First-principles data

At the DFT (PBE) level, CsPbF$_2$I in Pmmm (remark: doubtful) shows a harmonic average of the effective mass of holes over crystal directions of 1.918 m₀.
According to DFT-LDA, the indium gallium aluminum phosphide InGaAlP$_3$ in P3m1 (+1.2% shear strain between [1-100] and [0001]) has a harmonic average of the effective mass of holes over crystal directions of 0.238 m₀, an energy relative to the unstrained structure of 0.375 meV/atom and a σ$_{shear}$ of 0.467 GPa.
At the DFT (r2SCAN) level, YSc2InN4 in R-3m (-1.2% uniaxial strain along [0001]) shows a harmonic average of the effective mass of holes over crystal directions of 0.560 m₀.
At the revTPSS level, ordered Na$_{0.25}$Li$_{1.75}$O in Cm (-0.5% biaxial strain in the (010) plane) (remark: doubtful) shows a harmonic average of the effective mass of holes over crystal directions of 1.826 m₀.
According to PW91, the strontium zirconium hafnium oxide Sr$_2$ZrHfO$_6$ in P4/mbm (remark: doubtful) has a harmonic average of the effective mass of holes over crystal directions of 2.683 m₀.
At the DFT (r2SCAN) level, rutile-type CaBr2 in P42/mnm (at 3 GPa) shows a harmonic average of the effective mass of holes over crystal directions of 1.497 m₀.
According to DFT (PBE), the lithium niobium tantalum oxide Li$_2$NbTaO$_6$ in R$\bar{3}$ has a harmonic average of the effective mass of holes over crystal directions of 1.780 m₀, a Voigt–Reuss–Hill shear modulus of 98.57 GPa, an isotropic Young's modulus in the Voigt–Reuss–Hill (VRH) scheme of 240.6 GPa, a C11 of 264.7 GPa and a C12 of 50.53 GPa.
At the DFT (PBE) level, MgHg$_3$Ge$_2$Se$_8$ in C2 (+1.6% biaxial strain in the (001) plane, other dimensions held) shows a harmonic average of the effective mass of holes over crystal directions of 0.253 m₀, an energy relative to the unstrained structure of 2.666 meV/atom and a ⟨σ$_∥$⟩ (tension positive) of 0.992 GPa.
At the DFT (PBE) level, AlTaO4 in Cmc21 (remark: doubtful) shows a harmonic average of the effective mass of holes over crystal directions of 1.226 m₀.
According to vdW-DF-cx, the zinc thallium gallium oxide ZnTlGaO$_4$ in R3m (+2% uniaxial strain along [11-20]) (remark: doubtful: the gap is so narrow that the bands may be inverted) has a harmonic average of the effective mass of holes over crystal directions of 1.950 m₀.
According to DFT (PBE), Pb2ZrTiO6 in Imm2 (+3% shear strain between [010] and [001]) has a harmonic average of the effective mass of holes over crystal directions of 0.600 m₀, an energy relative to the unstrained structure of 1.360 meV/atom and a σ$_{shear}$ of 1.314 GPa.
At the PBE+D3(BJ) level, ordered W$_{0.75}$Mo$_{0.25}$S$_2$ in Imm2 (-0.8% biaxial strain in the (010) plane) shows a harmonic average of the effective mass of holes over crystal directions of 0.688 m₀, an energy relative to the unstrained structure of 2.255 meV/atom and a ⟨σ$_∥$⟩ (tension positive) of -2.457 GPa.
According to DFT (PBE), Hf$_2$SnSiO$_8$ in I$\bar{4}$m2 (remark: doubtful) has a harmonic average of the effective mass of holes over crystal directions of 3.851 m₀.
At the DFT (PBEsol) level, the cadmium zinc gallium oxide CdZnGa$_4$O$_8$ in F$\bar{4}$3m (-1.2% biaxial strain in the (110) plane) (remark: doubtful) shows a harmonic average of the effective mass of holes over crystal directions of 1.899 m₀.
According to PBEsol+U, BaCaTi2O6 in P4mm (on the lattice of BaSrTi2O6) (remark: doubtful) has a harmonic average of the effective mass of holes over crystal directions of 1.496 m₀.
According to DFT (PBEsol), tetragonal LaBiSc2O6 in P4/mmm, #123 (remark: doubtful) has a harmonic average of the effective mass of holes over crystal directions of 0.973 m₀.
According to mBJ, GeZr$_2$O$_6$ in C2 (+1% uniaxial strain along [001]) (remark: doubtful) has a harmonic average of the effective mass of holes over crystal directions of 5.115 m₀.
According to DFT-LDA, the scandium yttrium indium oxide Sc$_2$YInO$_6$ in R3 (+1% biaxial strain in the (0001) plane) (remark: doubtful) has a harmonic average of the effective mass of holes over crystal directions of 1.279 m₀.
According to DFT-LDA, the tin zinc oxide SnZnO$_2$ in P4mm (remark: doubtful) has a harmonic average of the effective mass of holes over crystal directions of 1.085 m₀.
At the DFT-LDA level, ordered Sn$_{0.2}$Si$_{0.8}$C in P3m1 shows a harmonic average of the effective mass of holes over crystal directions of 0.606 m₀.
At the DFT (PBE) level, ZrTiN$_2$O in Cm shows a harmonic average of the effective mass of holes over crystal directions of 0.862 m₀.
According to DFT (PBE), the calcium tin zirconium oxide CaSnZr$_2$O$_6$ in Pmm2 has a harmonic average of the effective mass of holes over crystal directions of 1.444 m₀.
At the DFT (r2SCAN) level, rock-salt MgO (+3% biaxial strain in the (001) plane) shows a harmonic average of the effective mass of holes over crystal directions of 0.873 m₀, an energy relative to the unstrained structure of 15.94 meV/atom and a ⟨σ$_∥$⟩ (tension positive) of 8.881 GPa.
According to WC, Pb$_2$HfGeN$_4$ in Cm has a harmonic average of the effective mass of holes over crystal directions of 0.832 m₀.